Relaxed structures from a DFT study of Y on Ga's site at the threading mixed (a+c) dislocation in GaN (P63mc)

They can include metastable forms and reference structures, such as a clean host or a free molecule. Learned potentials proposed many of the starting structures, and made any amorphous part.

The defect in the dipole's cell (Ga335N336Y), relaxed in r2SCAN:
672
Lattice="19.2073 -19.3712 2.4399 18.9034 19.3712 -3.2153 0 0 10.3674" pbc="T T T"
N 16.952 11.994 -1.871
N 21.707 9.214 -1.774
N 20.168 11.983 -1.76
N 23.334 11.995 -1.793
N 15.477 14.844 -1.82
N 18.727 14.767 -1.666
Ga 13.677 10.167 -1.555
N 21.92 14.762 -1.641
Ga 28.039 7.445 -1.496
N 17.454 17.57 -1.456
Ga 26.446 10.162 -1.366
N 20.628 17.536 -1.442
Ga 16.891 10.118 -1.278
Ga 15.337 12.948 -1.324
Ga 24.907 7.427 -1.192
Ga 23.295 10.159 -1.177
Ga 24.935 12.915 -1.185
Ga 26.597 4.718 -1.11
Ga 18.543 7.35 -1.139
Ga 21.752 7.388 -1.081
Ga 20.111 10.132 -1.149
Ga 18.572 12.897 -1.134
Ga 21.772 12.907 -1.092
Ga 17.153 15.696 -1.011
Ga 20.328 4.613 -0.907
Ga 23.499 4.647 -0.929
Ga 20.358 15.672 -0.946
Ga 28.574 2.083 -0.78
Ga 35.312 1.007 -0.662
Ga 25.451 1.91 -0.686
Ga 19.084 18.454 -0.727
Ga 32.188 1.281 -0.625
Ga 19.139 1.822 -0.618
Ga 22.297 1.865 -0.624
Ga 30.311 -0.512 -0.495
Ga 21.059 -0.927 -0.289
Ga 24.219 -0.891 -0.314
Ga 27.359 -0.813 -0.329
N 7.084 4.643 -0.285
Ga 12.85 0.536 -0.126
N 10.355 4.576 -0.115
N 32.518 4.757 -0.144
N 8.865 7.398 -0.066
Ga 26.214 -3.633 0.028
Ga 9.881 0.84 0.029
Ga 3.565 0.921 0.039
Ga 6.731 0.912 0.033
Ga 34.175 3.802 0.026
N 31.308 -4.389 0.116
N 10.525 10.209 0.097
Ga 29.488 -3.551 0.243
N 12.119 7.325 0.218
Ga 16.793 -3.799 0.321
Ga 5.448 3.696 0.256
Ga 8.656 3.664 0.327
N 29.54 4.777 0.309
N 13.717 4.407 0.403
Ga 7.214 6.471 0.449
N 27.97 7.469 0.442
N 13.721 10.18 0.418
Ga 11.927 3.573 0.556
Ga 10.43 6.413 0.637
N 15.326 7.283 0.59
N 26.401 10.184 0.578
N 15.373 12.965 0.644
Ga 31.273 -6.286 0.722
N 12.201 -4.77 0.729
N 16.914 10.121 0.688
Ga 15.399 -6.586 0.838
N 26.573 4.691 0.83
N 18.561 7.329 0.824
N 24.884 7.419 0.753
N 20.112 10.132 0.808
N 23.273 10.167 0.773
N 18.572 12.911 0.826
N 24.891 12.946 0.763
N 10.637 -7.43 0.889
Ga 31.14 4.05 0.868
N 17.124 4.503 0.93
Ga 29.593 6.601 0.894
N 21.754 7.374 0.873
Ga 12.081 9.206 0.864
N 21.747 12.927 0.862
N 17.136 15.714 0.948
N 33.478 -1.653 0.989
N 23.511 4.622 1.022
Ga 13.672 6.288 1.016
N 20.323 15.701 1.01
Ga 13.842 -9.267 1.079
N 20.355 4.58 1.053
Ga 28.012 9.274 1.069
Ga 13.692 12.056 1.068
N 7.547 -7.388 1.238
Ga 13.845 -4.062 1.189
Ga 33.124 -3.536 1.237
N 28.631 2.001 1.172
Ga 15.274 9.174 1.187
N 19.045 18.49 1.226
Ga 12.273 -6.582 1.339
N 9.221 -4.663 1.267
N 35.343 1.037 1.297
N 32.213 1.364 1.317
N 19.167 1.778 1.341
N 22.329 1.832 1.333
N 25.487 1.873 1.273
Ga 26.493 6.535 1.328
Ga 24.873 9.251 1.347
Ga 16.932 11.979 1.345
N 30.293 -0.546 1.435
N 16.011 1.633 1.355
Ga 28.163 3.828 1.425
Ga 16.949 6.398 1.405
Ga 18.507 9.198 1.403
Ga 23.337 11.992 1.44
Ga 15.449 14.794 1.392
Ga 10.684 -9.231 1.509
N 6.156 -4.607 1.493
Ga 23.364 6.48 1.526
Ga 21.712 9.224 1.457
Ga 20.156 11.973 1.466
N 11.2 -1.986 1.563
N 24.245 -0.927 1.641
N 27.376 -0.86 1.622
Ga 15.604 3.506 1.589
Ga 20.184 6.45 1.552
Ga 18.705 14.736 1.555
Ga 21.902 14.745 1.588
N 8.056 -1.849 1.68
N 14.763 -1.369 1.706
N 17.904 -1.061 1.727
N 21.084 -0.967 1.668
Ga 35.143 -0.856 1.717
Ga 18.805 3.65 1.749
Ga 25.121 3.732 1.694
Ga 9.158 -6.501 1.782
N 4.894 -1.832 1.752
N 12.833 0.567 1.804
Ga 21.988 3.697 1.776
Ga 17.437 17.516 1.764
Ga 20.604 17.509 1.785
Ga 10.828 -3.824 1.85
N 23.036 -3.713 1.95
Ga 32.114 -0.582 1.878
N 34.177 3.86 1.922
N 19.877 -3.751 2.025
N 26.244 -3.676 1.99
N 3.594 0.943 1.994
N 6.757 0.939 1.988
N 9.897 0.881 1.98
Ga 27.138 1.025 1.998
Ga 30.318 1.409 2.029
N 23.074 -14.721 2.115
Ga 7.763 -3.708 2.132
Ga 17.669 0.827 2.108
Ga 20.804 0.908 2.085
Ga 23.964 0.948 2.054
Ga 33.839 1.994 2.139
N 19.901 -14.712 2.18
N 24.833 -11.966 2.248
N 21.626 -6.487 2.192
N 24.82 -6.459 2.174
Ga 4.627 -3.692 2.249
N 29.514 -3.564 2.192
N 5.476 3.72 2.213
N 21.635 -11.976 2.265
N 23.274 -9.223 2.26
N 26.491 -9.196 2.319
N 28.059 -6.399 2.324
N 16.772 -3.884 2.259
Ga 14.654 0.574 2.251
N 8.689 3.698 2.289
N 16.733 -14.656 2.363
N 18.473 -11.966 2.427
N 20.096 -9.245 2.36
N 18.476 -6.537 2.378
Ga 19.557 -1.885 2.444
Ga 22.718 -1.841 2.39
Ga 25.882 -1.794 2.386
Ga 29.047 -1.675 2.366
Ga 12.878 -1.402 2.407
Ga 9.704 -1.004 2.384
Ga 6.519 -0.93 2.446
N 7.237 6.49 2.409
Ga 19.599 -18.446 2.505
Ga 16.392 -2.037 2.536
Ga 3.346 -0.924 2.479
N 11.96 3.595 2.514
N 16.938 -9.255 2.628
N 10.466 6.431 2.604
Ga 21.479 -15.682 2.713
N 31.34 -6.292 2.701
Ga 21.495 -4.622 2.694
Ga 24.672 -4.584 2.671
Ga 11.563 1.698 2.713
Ga 2.046 1.848 2.718
Ga 8.386 1.817 2.721
Ga 5.214 1.851 2.703
N 31.071 3.792 2.68
Ga 18.327 -15.665 2.81
Ga 23.228 -12.904 2.846
N 15.313 -11.939 2.768
Ga 23.241 -7.369 2.846
N 15.339 -6.56 2.777
Ga 27.929 -4.498 2.799
N 29.53 6.559 2.831
N 12.117 9.198 2.836
Ga 20.066 -12.912 2.935
Ga 21.701 -10.15 2.937
Ga 24.879 -10.123 2.909
Ga 26.445 -7.326 2.901
Ga 18.39 -4.683 2.863
Ga 7.105 4.615 2.936
Ga 32.683 4.724 2.936
Ga 28.087 -10.111 3.034
N 13.783 -9.238 3.02
Ga 20.091 -7.408 2.954
N 13.726 -3.781 3.008
N 13.734 6.297 2.995
N 27.963 9.25 3.01
N 13.715 12.066 3.042
Ga 18.555 -10.16 3.12
Ga 29.679 -7.271 3.137
Ga 10.362 4.532 3.097
Ga 16.93 -12.874 3.166
N 12.191 -11.889 3.224
Ga 16.969 -7.437 3.241
N 33.115 -3.535 3.191
Ga 8.854 7.382 3.15
N 15.305 9.171 3.159
N 12.212 -6.527 3.279
Ga 15.318 -4.721 3.333
N 26.44 6.491 3.273
N 24.846 9.234 3.293
Ga 10.49 10.196 3.308
N 16.953 11.99 3.312
N 10.628 -9.203 3.449
Ga 31.358 -4.424 3.353
N 28.076 3.741 3.358
N 16.975 6.378 3.371
Ga 12.08 7.3 3.427
N 18.521 9.193 3.365
N 21.707 9.212 3.41
N 20.171 11.978 3.423
N 23.335 11.994 3.39
N 15.477 14.836 3.364
Ga 15.409 -10.142 3.455
N 15.537 3.518 3.526
Ga 29.655 4.775 3.534
N 20.175 6.425 3.509
N 23.331 6.447 3.477
N 18.735 14.751 3.516
N 21.923 14.758 3.542
N 25.057 3.678 3.64
Ga 13.758 4.418 3.641
Ga 13.676 10.165 3.629
Ga 13.806 -12.796 3.656
Ga 13.838 -7.443 3.677
N 9.1 -6.461 3.725
N 35.116 -0.835 3.668
N 18.763 3.619 3.707
N 21.939 3.653 3.73
Ga 28.031 7.459 3.693
N 17.473 17.531 3.721
N 20.636 17.527 3.741
N 10.733 -3.74 3.786
N 32.077 -0.574 3.811
Ga 15.293 7.29 3.801
Ga 26.444 10.167 3.818
Ga 12.257 -10.099 3.881
Ga 16.891 10.116 3.906
Ga 15.337 12.943 3.86
Ga 12.349 -4.727 3.974
N 20.75 0.858 4.037
N 23.9 0.893 4.009
N 27.074 0.969 3.953
N 30.276 1.343 3.969
Ga 18.543 7.349 4.045
Ga 24.905 7.427 3.992
Ga 20.112 10.129 4.035
Ga 23.295 10.159 4.007
Ga 24.935 12.916 3.999
Ga 10.703 -7.413 4.134
N 7.697 -3.659 4.078
N 17.62 0.786 4.057
N 33.854 2.04 4.062
Ga 17.08 4.554 4.143
Ga 26.603 4.717 4.075
Ga 21.752 7.387 4.103
Ga 18.575 12.888 4.051
Ga 21.773 12.904 4.092
N 4.577 -3.654 4.2
Ga 33.464 -1.731 4.208
N 14.617 0.546 4.184
Ga 17.16 15.672 4.173
Ga 20.36 15.666 4.237
N 22.666 -1.893 4.344
N 25.831 -1.851 4.34
N 28.971 -1.762 4.319
N 12.824 -1.328 4.342
N 9.646 -0.953 4.343
Ga 20.329 4.612 4.277
Ga 23.5 4.647 4.256
N 19.506 -1.939 4.399
N 3.298 -0.883 4.433
N 6.463 -0.884 4.401
Ga 28.576 2.087 4.399
N 19.625 -18.417 4.462
Ga 7.572 -7.386 4.478
Ga 9.251 -4.69 4.511
N 16.39 -2.115 4.487
Ga 35.363 0.937 4.53
Ga 25.451 1.91 4.501
Ga 19.088 18.441 4.453
N 21.445 -4.662 4.646
N 24.644 -4.619 4.631
Ga 32.199 1.253 4.565
Ga 15.987 1.709 4.578
Ga 19.139 1.822 4.566
Ga 22.297 1.865 4.56
N 21.506 -15.659 4.664
Ga 6.15 -4.623 4.728
Ga 30.306 -0.512 4.712
N 11.502 1.782 4.671
N 2.006 1.89 4.671
N 5.173 1.892 4.658
N 8.348 1.866 4.677
N 18.356 -15.633 4.756
N 23.239 -12.887 4.8
N 23.222 -7.385 4.8
N 18.315 -4.738 4.807
N 27.921 -4.547 4.77
Ga 11.148 -2.073 4.797
N 20.062 -12.893 4.883
N 21.688 -10.146 4.887
N 24.885 -10.12 4.867
N 20.048 -7.425 4.901
N 26.449 -7.341 4.864
Ga 8.025 -1.884 4.907
Ga 14.735 -1.286 4.943
Ga 17.884 -0.998 4.949
Ga 21.059 -0.927 4.895
Ga 24.218 -0.891 4.87
Ga 27.356 -0.811 4.857
N 7.089 4.644 4.897
N 32.632 4.779 4.895
N 28.111 -10.111 5
Ga 4.867 -1.856 4.981
Ga 34.26 3.735 4.973
N 16.914 -12.842 5.107
N 18.523 -10.153 5.064
N 29.715 -7.288 5.111
Ga 12.85 0.536 5.058
N 10.358 4.576 5.068
N 8.867 7.399 5.117
Ga 18.09 -17.497 5.22
N 16.903 -7.463 5.183
Ga 23.012 -3.678 5.177
Ga 26.214 -3.633 5.212
Ga 9.883 0.839 5.213
Ga 3.573 0.917 5.224
Ga 6.735 0.911 5.217
Ga 23.116 -14.748 5.343
N 15.202 -4.81 5.271
N 31.31 -4.392 5.301
Ga 19.864 -3.709 5.258
N 10.525 10.21 5.28
Ga 19.97 -14.75 5.407
N 15.361 -10.146 5.397
Ga 21.627 -6.459 5.424
Ga 24.803 -6.43 5.4
Ga 29.489 -3.551 5.429
Ga 5.457 3.696 5.439
N 12.12 7.325 5.401
Ga 21.669 -11.986 5.498
Ga 24.844 -11.975 5.473
Ga 23.281 -9.212 5.49
Ga 26.477 -9.189 5.541
Ga 28.024 -6.377 5.543
Ga 16.793 -3.799 5.505
Ga 8.66 3.664 5.511
N 29.519 4.825 5.459
Ga 16.908 -14.68 5.626
N 13.767 -12.812 5.595
Ga 20.126 -9.233 5.597
N 13.765 -7.475 5.618
Ga 18.499 -6.506 5.617
N 13.718 4.408 5.587
Ga 7.217 6.471 5.633
N 27.975 7.476 5.635
N 13.721 10.182 5.602
Ga 18.534 -11.977 5.667
Ga 11.929 3.574 5.74
N 12.198 -10.123 5.82
Ga 31.149 4.079 5.835
Ga 10.431 6.414 5.821
N 15.327 7.284 5.774
N 26.4 10.187 5.762
N 15.373 12.968 5.828
Ga 16.99 -9.258 5.865
Ga 31.273 -6.29 5.907
N 12.202 -4.769 5.912
N 24.885 7.42 5.937
N 16.914 10.123 5.872
N 24.89 12.948 5.948
Ga 15.415 -11.952 6.011
Ga 15.398 -6.584 6.023
N 26.584 4.691 6.015
N 18.561 7.33 6.008
Ga 12.082 9.207 6.048
N 20.111 10.134 5.992
N 23.273 10.168 5.957
N 18.57 12.916 6.011
N 21.746 12.929 6.045
N 10.639 -7.43 6.073
N 17.125 4.503 6.114
Ga 29.602 6.617 6.095
N 21.754 7.375 6.057
N 17.129 15.728 6.136
N 33.477 -1.666 6.171
N 20.357 4.581 6.237
N 23.515 4.623 6.206
Ga 13.673 6.289 6.2
N 20.321 15.705 6.194
Ga 13.843 -9.264 6.266
N 28.617 2.006 6.341
Ga 28.013 9.281 6.254
Ga 13.692 12.058 6.252
N 7.546 -7.384 6.421
Ga 13.845 -4.061 6.373
Ga 33.119 -3.543 6.416
Ga 15.274 9.175 6.371
N 19.038 18.496 6.408
Ga 12.257 -11.916 6.463
Ga 12.274 -6.581 6.523
N 9.222 -4.664 6.451
N 35.433 0.923 6.478
N 32.264 1.326 6.503
N 16.011 1.633 6.539
N 19.166 1.778 6.525
N 22.328 1.833 6.517
N 25.484 1.873 6.459
Ga 26.494 6.535 6.509
Ga 24.873 9.252 6.53
Ga 16.931 11.981 6.53
N 30.289 -0.513 6.629
Ga 28.186 3.834 6.613
Ga 16.949 6.399 6.589
Ga 18.506 9.199 6.587
Ga 21.712 9.225 6.641
Ga 20.154 11.976 6.65
Ga 23.336 11.993 6.624
Ga 15.446 14.799 6.576
Ga 10.686 -9.232 6.692
N 6.157 -4.608 6.676
N 11.201 -1.986 6.747
Ga 20.185 6.45 6.736
Ga 23.365 6.48 6.71
Ga 18.7 14.745 6.74
N 24.244 -0.927 6.825
N 27.372 -0.858 6.805
Ga 15.604 3.506 6.772
N 34.451 3.655 6.814
Ga 21.899 14.747 6.772
N 8.057 -1.85 6.864
N 4.897 -1.835 6.936
N 14.763 -1.369 6.89
N 17.904 -1.06 6.911
N 21.083 -0.967 6.852
Ga 35.156 -0.923 6.911
Ga 18.806 3.65 6.933
Ga 25.128 3.732 6.876
Ga 9.159 -6.501 6.966
Ga 10.828 -3.823 7.034
N 12.833 0.567 6.987
Ga 21.991 3.697 6.96
Ga 17.426 17.541 6.955
Ga 20.598 17.515 6.968
N 23.037 -3.713 7.133
Ga 32.103 -0.577 7.065
N 18.055 -17.454 7.174
N 19.878 -3.75 7.209
N 26.245 -3.675 7.174
N 3.605 0.938 7.178
N 6.762 0.938 7.171
N 9.899 0.881 7.164
Ga 23.964 0.948 7.238
Ga 27.147 1.03 7.176
Ga 30.364 1.563 7.231
Ga 33.947 1.902 7.227
N 23.088 -14.72 7.295
Ga 7.763 -3.708 7.316
Ga 17.669 0.827 7.292
Ga 20.804 0.909 7.268
N 19.932 -14.714 7.354
N 21.643 -11.974 7.448
N 24.837 -11.965 7.431
N 23.276 -9.221 7.444
N 21.628 -6.485 7.375
N 24.821 -6.458 7.357
N 16.772 -3.884 7.442
Ga 4.628 -3.693 7.432
N 29.516 -3.557 7.376
Ga 14.654 0.574 7.435
N 5.49 3.719 7.396
N 16.849 -14.629 7.54
N 20.101 -9.241 7.544
N 26.492 -9.194 7.502
N 28.06 -6.396 7.508
Ga 29.052 -1.658 7.541
N 8.694 3.698 7.473
N 18.489 -11.959 7.613
N 18.479 -6.534 7.56
Ga 19.557 -1.884 7.628
Ga 22.718 -1.841 7.574
Ga 25.881 -1.793 7.57
Ga 12.878 -1.402 7.59
Ga 9.705 -1.004 7.567
Ga 6.52 -0.931 7.629
N 30.917 3.629 7.635
N 7.24 6.49 7.593
Ga 19.617 -18.454 7.689
Ga 16.392 -2.037 7.72
Ga 3.349 -0.926 7.662
N 11.963 3.595 7.698
N 16.945 -9.247 7.807
N 10.467 6.431 7.787
Ga 21.499 -15.682 7.894
N 31.34 -6.29 7.884
Ga 21.495 -4.621 7.877
Ga 24.672 -4.583 7.855
Ga 11.565 1.698 7.897
Ga 2.058 1.846 7.9
Ga 8.388 1.817 7.905
Ga 5.219 1.85 7.886
Ga 18.379 -15.672 8.008
Ga 23.234 -12.904 8.03
N 15.355 -11.921 7.95
Ga 23.242 -7.368 8.029
N 15.34 -6.559 7.961
Ga 18.391 -4.68 8.046
Ga 27.931 -4.493 7.982
N 29.553 6.523 8.036
N 12.117 9.199 8.02
Ga 20.076 -12.914 8.115
Ga 21.704 -10.149 8.12
Ga 24.881 -10.122 8.093
Ga 20.093 -7.406 8.137
Ga 26.446 -7.324 8.084
Y 32.831 4.496 8.074
Ga 7.112 4.616 8.12
Ga 28.088 -10.111 8.218
N 13.787 -9.24 8.207
N 13.726 -3.78 8.191
N 13.734 6.298 8.178
N 27.966 9.241 8.195
N 13.715 12.068 8.225
Ga 18.56 -10.156 8.302
Ga 29.679 -7.27 8.321
Ga 10.364 4.532 8.281
Ga 8.855 7.382 8.334
N 15.305 9.172 8.343
Ga 16.954 -12.877 8.364
N 12.192 -11.89 8.395
Ga 16.973 -7.433 8.424
N 33.112 -3.531 8.375
N 12.212 -6.527 8.462
Ga 15.318 -4.721 8.517
Ga 31.353 -4.42 8.534
N 26.441 6.489 8.453
N 18.521 9.194 8.549
N 24.846 9.233 8.477
Ga 10.491 10.197 8.492
Ga 15.423 -10.13 8.643
N 10.632 -9.203 8.632
N 28.07 3.74 8.556
N 16.975 6.378 8.555
Ga 12.081 7.3 8.611
N 15.537 3.518 8.709
Ga 29.682 4.72 8.729
N 20.175 6.426 8.693
N 23.332 6.448 8.661
Ga 13.838 -12.766 8.795
N 25.054 3.677 8.822
Ga 13.757 4.418 8.824
Ga 13.838 -7.443 8.861
N 9.1 -6.461 8.909
N 35.097 -0.807 8.867
N 18.762 3.619 8.89
N 21.938 3.653 8.913
N 10.733 -3.74 8.969
N 32.084 -0.556 9.003
Ga 15.294 7.291 8.985
Ga 12.262 -10.103 9.068
N 27.075 0.968 9.139
Ga 12.349 -4.727 9.158
N 17.62 0.786 9.241
N 20.75 0.859 9.221
N 23.9 0.893 9.193
N 30.274 1.348 9.167
N 33.801 2.169 9.216
Ga 10.704 -7.413 9.317
N 7.697 -3.659 9.262
Ga 17.079 4.554 9.326
N 4.576 -3.652 9.384
Ga 33.458 -1.726 9.393
N 14.617 0.546 9.368
N 22.666 -1.893 9.528
N 25.831 -1.851 9.525
N 28.973 -1.761 9.499
N 12.823 -1.328 9.526
N 9.645 -0.952 9.527
N 19.654 -18.434 9.643
N 19.506 -1.939 9.582
N 3.294 -0.881 9.617
N 6.461 -0.884 9.585
Ga 7.571 -7.383 9.663
Ga 9.251 -4.689 9.694
N 16.39 -2.115 9.67
N 21.54 -15.663 9.846
N 21.445 -4.662 9.829
N 24.643 -4.619 9.814
Ga 15.987 1.709 9.761
N 5.168 1.892 9.841
N 18.453 -15.658 9.95
Ga 6.149 -4.622 9.912
N 11.5 1.782 9.855
N 1.993 1.892 9.855
N 8.345 1.866 9.861
N 23.245 -12.887 9.984
N 23.222 -7.384 9.984
N 26.45 -7.34 10.048
N 18.316 -4.737 9.991
N 27.92 -4.546 9.952
Ga 11.148 -2.073 9.98
N 20.073 -12.894 10.066
N 21.691 -10.145 10.07
N 24.886 -10.119 10.051
N 20.048 -7.427 10.085
Ga 8.024 -1.883 10.091
Ga 14.734 -1.286 10.127
Ga 17.884 -0.998 10.133
N 18.524 -10.159 10.248
N 28.112 -10.111 10.184
Ga 4.864 -1.853 10.164
N 16.921 -12.874 10.309
N 29.716 -7.287 10.295
Ga 18.119 -17.515 10.395
N 16.907 -7.461 10.366
Ga 19.864 -3.709 10.442
Ga 23.012 -3.678 10.361
Ga 23.133 -14.748 10.528
N 15.202 -4.811 10.455
Ga 20.016 -14.749 10.599
N 15.375 -10.136 10.583
Ga 21.627 -6.46 10.608
Ga 24.803 -6.43 10.584
N 13.762 -12.751 10.712
Ga 21.674 -11.984 10.681
Ga 24.848 -11.973 10.657
Ga 23.282 -9.211 10.674
Ga 26.478 -9.189 10.725
Ga 28.024 -6.376 10.726
Ga 16.962 -14.739 10.761
Ga 20.127 -9.236 10.78
N 13.765 -7.475 10.801
Ga 18.501 -6.504 10.802
Ga 18.538 -11.985 10.85
N 12.191 -10.121 11.008
Ga 16.998 -9.254 11.053
Ga 15.407 -11.947 11.184
Ga 12.276 -11.919 11.647
N 18.035 -17.447 12.352
